First-principles data

Q: What does r²SCAN+rVV10 give for Li₃Lu₃Se₅S (Cm)?
A: The calculated energy gap is 2.01 eV.

Task: estimate the HSE06 hybrid DFT result for the P_Se defect (site 4 of 4) in ordered Sn₀.₂₅Ge₀.₇₅Se₂ (C2) (sublattice concentration 1/24) (remark: doubtful).
Answer: calculated width of the largest electronic gap close to E_F 1.427 eV

Q: What does HSE06 hybrid DFT give for Mg₄SnSb (P4/mmm)?
A: The calculated energy gap is 0.00 eV.

Task: estimate the HSE06 hybrid DFT result for Zr6NiGa2 (P-62m).
Answer: density of electronic states g(E) within roughly 0.4 eV on either side of the Fermi level 0.834 states/eV per atom

Task: estimate the r²SCAN+rVV10 result for the Cl_F defect (5-fold site) in Fr₄TlF₅ (I4) (sublattice concentration 1/15).
Answer: energy of substitution 1.79 eV

Q: What does r2SCAN meta-GGA give for S substituting for N (site 2 of 3) in SrZnC2N4 (P21/m) (1 in 16)?
A: The net spin magnetisation per cell is 1 μB and the maximum spin magnetic moment on a single atom is 0.188 μB.

Q: What does r2SCAN meta-GGA give for the (100) surface of SrRuNiSi2 (I-4m2) (4.0 Å film)?
A: The work function φ is 4.12 eV.

Q: What does r2SCAN meta-GGA give for La₂Y₂PtCu₃ (Pmm2)?
A: The mean bond length at the La site for 7-fold coordination is 3.054 angstrom.